DFT results

a-SiO2 (4.1 Si-CH3/nm²), etch step (*O)3Si(CH3) + HF(g) + NH3(g) → (*O)2SiF(CH3) + *OH + NH3(g) (HF breaking the Si-O back bond, with NH3 as the proton's relay), Si center with bond distances of 1.61, 1.64 and 1.66 Å to O and 1.84 Å to C before reaction, 1.66 Å bond cleaved, 1.45 nm² simulation cell by HSE06-D3(BJ)//r2SCAN+rVV10 with a ωB97M-V cluster correction (remark: not checked against measurements; one patch of a glass that a learned potential made; one site of one small amorphous model) -> pre-reaction coadsorption energy of the two molecules (negative values indicate binding) -1.12 eV
the reaction MoO(OH)Cl2* → MoOCl2* + OH* on Mo(321) by harmonic transition-state theory on r2SCAN+rVV10//rev-vdW-DF2 (remark: the same calculation in rev-vdW-DF2 missed its lab check on barriers; further bonds break past the saddle) -> log10 of the rate constant of the forward reaction in s⁻¹ at 200 °C 8.1, log10 of the rate constant of the forward reaction in s⁻¹ at 300 °C 9.0, log10 of the rate constant of the forward reaction in s⁻¹ at 400 °C 9.6, log10 of the reverse rate coefficient in s⁻¹ per surface site at 300 °C, for unit coverages of the reacting species 4.8
polar Pca2₁ ZrO2 containing Sr on 6.25% of cation sites together with compensating O-site vacancies on 3.12% of O sites, (001) layer biaxially strained by +2%, one Zr30Sr2O62 quasirandom cell, no configurational averaging by r2SCAN+rVV10 -> crystallographic density 5.724 g/cm3, effective frequency of the polar phonons 272 1/cm
CH3C(ads) layer on C49-TiSi2(021) (Si-term., a < c < b), in-plane cell area 1.36 nm² by rev-vdW-DF2 (remark: the surface itself rearranges) -> work function for an areal density of 8.8 adsorbates per nm² 3.56 eV, adsorbate Bader charge, averaged over the adlayer, at 8.8 adsorbates/nm² -1.60 e, work function for an areal density of 11.1 adsorbates per nm² 3.24 eV, adsorbate Bader charge, averaged over the adlayer, at 11.1 adsorbates/nm² -1.67 e
dissociative attachment of an electron to an isolated Ni(OAc) molecule yielding OAc⁻ and atomic Ni by ωB97M-V//ωB97X-D3(BJ) (remark: not checked against measurements) -> E_th (thermochemical, 0 K) 0.90 eV
one gallium atom on an unsupported 1H-MoSe2 monolayer with two neighbouring columns of selenium removed by r2SCAN+rVV10 (remark: not checked against measurements; leaving the opening costs more) -> barrier to cross the sheet from its landing position 0.12 eV
ThSi2-type BaGe2 (I41/amd), r2SCAN structure by LAK -> ballistic conductance per unit area across the (001) plane 0.182 ×10¹⁵ S/m², ballistic conductance per unit area across the (100) plane 0.247 ×10¹⁵ S/m², ballistic conductance per unit area across the (110) plane 0.261 ×10¹⁵ S/m², ballistic conductance per unit area across the (101) plane 0.244 ×10¹⁵ S/m², ballistic conductance per unit area across the (111) plane 0.259 ×10¹⁵ S/m²
3C-SiC (F-43m), N on C's site next to a vacancy of C, in the lowest form on its migration path by DFT (PBEsol) (remark: a rival form or path lies close; the pair may not be bound; not checked against measurements) -> Ω_rel for q = +2 with E_F at the valence-band maximum -3.7 Å3, relaxation volume (charge state +2, electron reservoir at the CBM) -5.0 Å3
amorphous In-Ga-Zn-O (In:Ga:Zn = 4:2:3), Zn atom (bonded to 4 O; 3.86 Å from the defect) at an O vacancy holding two H (charge 0; as two H on metals; the missing O was bonded to 3 In; nearest metals In at 1.9 Å, In at 2.2 Å, In at 2.3 Å, Zn at 2.9 Å and Zn at 3.2 Å) by HSE06 on r2SCAN geometries (remark: such values missed their lab check; a learned potential made the glass) -> ⁶⁷Zn quadrupolar coupling constant C_Q -31.0 MHz
otherwise H-passivated Si(001)-(2×1) surface, band of the symmetric Si-H stretch of SiH3 bonded to Si (one mode per cell) at the reacting site after the step Si2H6(g) → SiH3* + SiH3* (at the two atoms of one dimer (bare Si and bare Ge)), in-plane cell area of 2.4 nm² by r2SCAN+rVV10 (remark: the product may have lower forms) -> harmonic frequency 2191 1/cm, fundamental frequency in the Morse oscillator model 2114 1/cm, harmonic frequency ω of the deuterated analog (D for H) 1559 1/cm
reaction Al(CH3)2(Cp)* → Al(CH3)2* + (Cp)* on Al/Ir-terminated IrAl(110) by r2SCAN+rVV10//rev-vdW-DF2 (remark: the same calculation in rev-vdW-DF2 missed its lab check) -> activation barrier relative to the adsorbed reactant 0.69 eV, energy of the activated complex relative to the reactant in the gas phase -2.94 eV
CoSi2 (Fm-3m), free-standing 0.61 nm thick (111) film, 6 atomic layers, both faces Si-terminated and cut 0.77 Å above the next Co layer, with 8.2 O atoms/nm² adsorbed in an ordered layer on the top face by RPBE on rescaled r2SCAN geometries (remark: this method missed its lab check on elements' work functions) -> work function Φ averaged over both faces 5.96 eV
ferroelectric orthorhombic (Pca2_1) ZrO2 with 4.69% uncompensated oxygen vacancies (per O site), fully relaxed Zr32O61 supercell by DFT-LDA (remark: not checked against measurements) -> Hill-averaged bulk modulus 204 GPa, Hill-averaged shear modulus 104 GPa
LuSi (Cmcm) by r2SCAN + SOC + Boltzmann transport (remark: the same calculation in r2SCAN missed its lab check) -> λ_a at 295 K, electron mean free path from (ρλ)_a/ρ_ph,a 8.89 nm, electron mean free path λ along b at 295 K, from the ρλ product and the phonon-limited resistivity 10.0 nm, EMFP at 295 K, ∥ c (ρλ product / phonon-limited resistivity) 7.93 nm, current-weighted electron mean free path along the a axis at 295 K 8.98 nm, λ_e along b (current-weighted, T = 295 K) 10.4 nm, current-weighted electron mean free path along the c axis at 295 K 8.63 nm
the reaction SiHCl* → SiH* + Cl* on Si-terminated TiSi(210) (axes b < c < a) by RPBE//rev-vdW-DF2 -> activation barrier relative to the adsorbed reactant 0.18 eV
HCOOH on a distorted clean cubic TaN(100) surface, 0.65 intact molecules per nm² by rev-vdW-DF2 (remark: the same calculation in r2SCAN+rVV10 missed its lab check; the thin slab distorts; the surface is metastable, as it has a lower form; at best metastable, as a reacted form is lower in r2SCAN+rVV10) -> adsorption energy (negative if bound) -1.61 eV
an isolated pair of neutral V and Sr atoms, lowest electronic state found by scalar-relativistic r2SCAN -> energy of the second-lowest electron configuration found relative to the lowest at r = 1.5 Å 0.08 eV, energy of the second-lowest electron configuration found relative to the lowest at r = 1.6 Å 0.21 eV, energy of the second-lowest electron configuration found relative to the lowest at r = 1.8 Å 0.70 eV, energy of the second-lowest electron configuration found relative to the lowest at r = 2 Å 0.62 eV, energy of the second-lowest electron configuration found relative to the lowest at r = 2.2 Å 0.41 eV, energy of the second-lowest electron configuration found relative to the lowest at r = 2.4 Å 0.34 eV
F_ad on TaSi2(10-12) (Si termination), 1.0 F/nm², most stable site by RPBE on rescaled rev-vdW-DF2 geometries (remark: the same calculation in rev-vdW-DF2 missed its lab check on pure metals) -> adsorption energy (F taken from gaseous HF minus ½ H2, negative if exothermic) -1.02 eV
anatase TiO2 co-doped with 1 Ga and 1 Ta on Ti sites per 8 formula units, lowest-energy configuration found, relaxed to zero stress, space group P-42m, parent anatase axes with a ≤ b by DFT-LDA (remark: not checked against measurements) -> unit-cell edge length a 3.745 Å, lattice parameter b 3.745 Å, lattice parameter c 9.635 Å, V/f.u. 33.78 Å3
gaseous PdF2, name: palladium difluoride by binary-encounter-Bethe (BEB) theory on Hartree-Fock orbitals with an ωB97M-V threshold (remark: not checked against measurements; Hartree-Fock's electronic state may differ from DFT's; a ground state's spin is unsure) -> peak electron-impact total ionization cross section (TICS) 6.13 Å², E(σ_max) for electron-impact ionization 114 eV
amorphous In-Ga-Zn-O (In:Ga:Zn = 1:1:2), O atom (bonded to 4 Zn; 2.52 Å from the defect) at an O vacancy (charge +2; the missing O was bonded to 1 In, 1 Ga and 2 Zn; nearest metals Zn at 1.7 Å, In at 2.3 Å, Ga at 2.5 Å, Zn at 3.1 Å and Zn at 3.3 Å) by DFT (r2SCAN) (remark: such values missed their lab check; a learned potential made the glass; includes a lasting rearrangement of the glass) -> ¹⁷O C_Q -1.55 MHz, quadrupolar asymmetry parameter η_Q 0.77
Cu (Fm-3m), P-S complex formed by replacing two Cu atoms with one P and one S, 108-site cell, d_pair = 3.69 Å, site-to-site distance 3.57 Å, 4 host neighbors in common by DFT (r2SCAN) (remark: this method missed its lab check on indium's pairs in Cu and Ag) -> binding energy (positive for attraction) 0.083 eV
Cu impurity at the (11-24) symmetric tilt boundary with [1-100] tilt axis in hexagonal close-packed Ru, most stable interstitial segregation site, A = 0.65 nm² per solute atom by DFT (r2SCAN) (remark: this method missed its lab check) -> E_seg relative to a substitutional site in bulk Ru (negative if bound) -0.08 eV
dissociation of Ni(CH3CH(CH3)NCHCNCH(CH3)CH3)* into Ni* and CH3CH(CH3)NCHCNCH(CH3)CH3* on Si-terminated NiSi2(111) by harmonic transition-state theory on optB88-vdW//rev-vdW-DF2 (remark: the same calculation in rev-vdW-DF2 missed its lab check on barriers; no saddle, as the path falls straight to the products) -> log10 of the rate constant of the forward reaction in s⁻¹ at 200 °C 6.1, log10 of the rate constant of the forward reaction in s⁻¹ at 300 °C 7.1, log10 of the rate constant of the forward reaction in s⁻¹ at 400 °C 7.9, log10 of the reverse rate coefficient in s⁻¹ per surface site at 300 °C, for unit coverages of the reacting species 5.8
bare Ir(111), surface Ir atom (bonded to H and 9 Ir, and to C of the adsorbate; level with the adsorbate-free surface's top heavy atom; one of 2 alike) beside reacted SiMe3(NHSiMe3) (split into C4H13NSi2 (on Ir) and 2 × CH3 (on Ir)), coverage 0.98 per nm² by RPBE ΔSCF on r2SCAN+rVV10 geometries (remark: its lab check passed, but had no case like this; other products may be lower) -> Ir 4f7/2 BE (vs. E_F, one-point calibration to experiment) 60.84 eV, Ir 4f7/2 BE shift from the substrate signal 0.03 eV
aqueous conversion of [Ti(C2H3O2)(OH)3(H2O)] (distorted octahedral, singlet, ligand bound by 2 carboxyl O) to [Ti(C2H3O2)(OH)3(H2O)2] (octahedral, singlet, ligand bound by 1 carboxyl O), balanced by liquid water; ligand, in any protonation state: acetate by LC-ωPBE-D3(BJ)/SMD//B3LYP-D4 with no outer waters (remark: not checked against measurements) -> standard-state Gibbs free energy change (25 °C) 17.8 kJ/mol
gaseous Ir(allyl), name: (allyl)iridium by ωB97M-V without VV10//ωB97X-D3(BJ) -> total dipole moment 1.14 D
reaction Rh(cyclo[CH2CH2CHCHCH2CHCHCH])(acac)* → Rh(acac)* + cyclo[CH2CH2CHCHCH2CHCHCH]* on Rh(211), acac: acetylacetonate by harmonic transition-state theory on optB88-vdW//rev-vdW-DF2 (remark: the same calculation in rev-vdW-DF2 missed its lab check on barriers) -> log10 of the rate constant of the forward reaction in s⁻¹ at 200 °C 7.3, log10 of the rate constant of the forward reaction in s⁻¹ at 300 °C 8.2, log10 of the rate constant of the forward reaction in s⁻¹ at 400 °C 8.9, log10 of the reverse rate coefficient in s⁻¹ per surface site at 300 °C, for unit coverages of the reacting species 7.2
a-InGaZnO4 at a low density of 5.53 g/cm³, O atom (bonded to 1 In, 1 Ga and 1 Zn; 3.09 Å from the defect) at an O vacancy (charge +2; the missing O was bonded to 1 In and 2 Ga; nearest metals In at 2.3 Å, Ga at 2.5 Å, Zn at 2.9 Å, Ga at 3.1 Å and Ga at 3.5 Å) by LAK on r2SCAN geometries (remark: such values missed their lab check; a learned potential made the glass; the sign means little, as η is near 1) -> ¹⁷O C_Q 4.36 MHz
Fe (single atom) / free-standing pristine 1L 1T-HfS2 by r2SCAN+rVV10 (remark: this method missed its lab check) -> binding energy at the most stable site, relative to the free atom (positive = bound) 3.61 eV, energy relative to bulk Fe at its deepest site 1.28 eV
pre-reaction complex for Ru(C6H6) + Si(OH)(NH2)3 → RuH(OSi(NH2)3)(C6H6) in the gas phase, triplet; second reactant: a molecular model of a silanol on nitride; surface modeled: silicon nitride by ωB97X-D3(BJ) -> r_H–O (bond cleaved in the reaction) 0.97 Å, Mayer bond order for the hydrogen–oxygen bond that undergoes cleavage in the reaction 0.89, Ru-H bond distance (bond that forms during the reaction) 2.73 Å, Mayer bond order of the new Ru–H bond made by the reaction 0.04, Ru-O bond distance (bond that forms during the reaction) 3.38 Å, Mayer bond order of the new Ru–O bond made by the reaction 0.00
transition state of the gas-phase reaction Ti(N(CH3)2)4 + Si(OH)(NH2)3 → Ti(OSi(NH2)3)(N(CH3)2)3 + HN(CH3)2, singlet path; second reactant: a molecular model of a silanol on nitride; surface modeled: silicon nitride by ωB97X-D3(BJ) -> Ti-N distance (breaking bond) 2.07 Å, Ti-N Mayer bond order (breaking bond) 0.75, H-O distance (breaking bond) 1.06 Å, H-O Mayer bond order (breaking bond) 0.68, interatomic distance R(Ti-O) of the incipient bond 2.22 Å, Mayer bond order between the bond-forming Ti and O atoms 0.40